DFT results

We ran PBE on ZrGeO4 [Pmn21, No. 31] (+3% biaxial (100) strain at constant perpendicular cell length) and found that its electron effective mass is 0.35 m_e.
We ran PBE+D4 on Li6MgCl8 [Fm-3m, No. 225] and found that its electron effective mass is 0.43 m_e.
We ran LAK on InGa7Sb8 [P3m1] and found that its electron effective mass is 0.13 m_e.
When HfZr2O6 [C2, No. 5] (uniaxial [100] strain of -1.2%) is calculated with r2SCAN+rVV10, the electron effective mass is 0.62 m_e.